a free-standing (110) film of 2 cation layers cut from α-PbO2-type (Pbcn) TiO2, indexed on a 4.5 × 5.5 × 4.9 Å cell, bare | LDA on r2SCAN+rVV10 geometries (remark: not checked against measurements; these methods wrongly put other TiO2 phases below rutile) | energy relative to bulk rutile (P42/mnm) 536.7 meV per cation | energy of the parent bulk crystal relative to bulk rutile (P42/mnm) -28.2 meV per cation